First-principles data

a-SiO₂ (4.1 F/nm²), etch step (*O)2SiF2 + H2O(g) → (*O)SiF2(OH) + *OH (H2O breaking the Si-O back bond), at the Si atom initially bonded to two F (1.56, 1.58 Å) and two O (1.60, 1.61 Å), 1.61 Å bond cleaved, 1.45 nm² surface cell; rev-vdW-DF2//r2SCAN+rVV10 (remark: r2SCAN+rVV10 missed its lab check on barriers; one patch of a glass that a learned potential made; one site of one small amorphous model; the surface is metastable, as it has a lower form); activation energy from the adsorbed state 1.09 eV; energy of the transition state with respect to the infinitely separated reactants 0.78 eV; reverse barrier height 0.83 eV; overall energy barrier (largest rise from any state to a later one) 1.09 eV
amorphous InGaZnO4 of low density (5.24 g/cm³), In atom (with a share of the trapped electrons; neighbours O at 2.16, 2.18, 2.20 and 2.29 Å; nearest metal Ga at 2.64 Å; 2.96 Å from the defect) at interstitial H (charge -1; as a hydroxyl; nearest metals Zn at 2.7 Å, In at 2.8 Å, Ga at 2.8 Å, In at 3.0 Å and Zn at 3.1 Å); r²SCAN (remark: not checked against measurements; a learned potential made the glass; metals trap two of the electrons, and in HSE06 such forms are almost never as stable as charge +1; includes a lasting rearrangement of the glass; without the cell's charged background, about 0.2 eV higher per unit of positive charge; with the core hole its sign may differ); initial-state indium 1s core-electron binding energy minus its mean value in the film without defects -0.19 eV; initial-state contribution to the In 1s binding energy shift, referenced to the same atom with no defect present 0.15 eV
LaRh3B2 (P6/mmm), r2SCAN structure; LAK; ballistic conductance per unit area across the (0001) plane 1.08 ×10¹⁵ S/m²; ballistic conductance per unit area across the (101̄0) plane 0.415 ×10¹⁵ S/m²; ballistic conductance per unit area across the (112̄0) plane 0.419 ×10¹⁵ S/m²; ballistic conductance per unit area across the (101̄1) plane 0.938 ×10¹⁵ S/m²
D0a NbPt₃, r²SCAN meta-GGA geometry, axes labelled b, c, a from longest to shortest; LAK + Boltzmann transport with a constant relaxation time (remark: the same calculation in r2SCAN missed its lab check on Hall coefficients for a constant mean free path; so anisotropic that a polycrystal's value can lie far from the mean); initial slope dρ_H/dB of the ordinary Hall resistivity for B ∥ a at 295 K (negative if electron-like) 8.00 ×10⁻¹⁰ m³/C; normal Hall coefficient at 295 K (low field along b, negative for n-type conduction) 5.78 ×10⁻¹⁰ m³/C; ordinary Hall resistivity per unit field ρH/B at 295 K for weak B along c (negative for electron-like conduction) 3.27 ×10⁻¹⁰ m³/C; directionally averaged low-field Hall coefficient R0 at T = 295 K 5.68 ×10⁻¹⁰ m³/C
(0001) face of ruthenium with 25% of its hcp hollows filled by oxygen in a 2×2 superstructure, F atom (in a molecule with no bond to the surface; bonded to Cl; F-Cl 1.67 Å) of intact adsorbed ClF3, at a coverage of 0.99/nm²; r2SCAN+rVV10 (remark: partly dissociated, with a bond stretched by over 18%; at best metastable, as a reacted form is lower); z coordinate relative to the highest non-hydrogen atom of the slab without adsorbate 2.8 Å
B at the Σ7 (321)[1̄11] symmetric tilt grain boundary in bcc Mo, solute coverage of one atom per 0.93 nm²; RPBE (remark: only its sign in r2SCAN was checked against measurements); Rice-Wang embrittlement energy per solute atom, signed negative for embrittlers and positive for cohesion enhancers, solute at its lowest-energy site on either fracture surface 0.60 eV
H₂S adsorbate on an InP(100)-(2×2) slab ending in P dimers that each hold one H atom, adsorbed without dissociation, 0.72/nm²; ωB97M-V//r2SCAN+rVV10 (remark: not checked against measurements); E_ads (negative for stable adsorption) -0.41 eV
OH-terminated amorphous HfO₂ (6.7 OH nm⁻²), Hf atom (in Cl2HHfO; bonded to O and 2 Cl, and to 2 O of the surface) of the adsorbed product of the step O-HfCl3* + H2O → O-HfCl2(OH)* + HCl (earlier: HfCl4 binds at O-H and loses Cl as HCl), at a coverage of 0.84/nm²; PBEsol ΔSCF on r2SCAN+rVV10 geometries (remark: not checked against measurements; one small patch, and a learned potential made the glass; the product may have lower forms; less sure for a transition metal in a compound); EB(Hf 4f7/2) − EB(Hf 4f7/2 of Hf bonded to 4 Cl in gas-phase HfCl₄) -2.99 eV
otherwise H-covered Si(110), reaction B2H6(g) → BH3* + BH3(g) (dissociative adsorption) at two bonded surface atoms (bare Si and bare Si), 1.25 nm² cell; RPBE//r2SCAN+rVV10 (remark: not checked against measurements); reactant adsorption energy (negative if bound) 0.17 eV; energy of reaction between isolated reactants and isolated products 0.56 eV
V_O in amorphous In-Zn-O (In:Zn = 1:1 at. ratio), O site with 3 In + 1 Zn neighbours, averaged over 3 sites; HSE (remark: a learned potential made the glass; probably too shallow; leaves out levels buried in the valence band; some of its traps are shallow in r2SCAN, and may ionise in a larger cell); EKS − E_CBM for the filled defect level, q = 0 -0.95 eV
the aqueous conversion of [Al(C3H3O4)(H2O)4]²⁺ (octahedral, singlet, ligand bound by 2 carboxyl O, protonated at carboxyl O) to [Al(C3H3O4)(H2O)5]²⁺ (octahedral, singlet, ligand bound by 1 carboxyl O, protonated at carboxyl O), balanced by liquid water; ligand, in any protonation state: malonate; ωB97M-V/SMD//B3LYP-D4 with 12 explicit outer waters and a learned potential's vibrations (remark: not checked against measurements; unsure by about 10 kJ/mol); ΔG° at 25 °C 19.0 kJ mol⁻¹
clean Cu(111) surface, RuO4 adsorbed on a full inhibitor layer of butylamine (bound by BuNH2 → C4H10N* + ½ H2; 6.1 per nm²), less one molecule per cell,, A = 1.48 nm², P = 10 Pa; transition-state theory on r2SCAN+rVV10 (remark: not checked against measurements; with estimated vibrations); log10 θ_mol,eq (fractional, non-reactive) at 250 °C 0.0
TiSi₂ (titanium disilicide) (Fddd, no. 70), random vacancies on the Si sublattice, concentration 9% on the silicon sublattice, 6.2 per 100 sites overall; GGA-PBEsol; shortest Ti–Ti distance 2.92 Å; d_min(Ti–Si) 2.47 Å; shortest Si–Si distance 2.39 Å
an O vacancy with added N near the interface of amorphous Al2O3 on amorphous InGaZn4O7, 0.1 Å into the amorphous Al2O3 from interface 1; HSE (remark: one site in one model); integrated spin density in charge state +1 0.00 μB; shortest bond distance from the N atom, to a neighbouring O, charge state +1 1.537 Å; IAO partial charge on N (charge state +1) -0.82 e
MgF₂(110) surface, reaction MgBr2* → Mg vacancy + MgBr2(g) at a top Mg atom (originally bonded to 5 F), surface area of 1.58 nm² per cell; ωB97M-V//r2SCAN+rVV10 (remark: not checked against measurements; a state may be metastable); E_des(etch product) 4.17 eV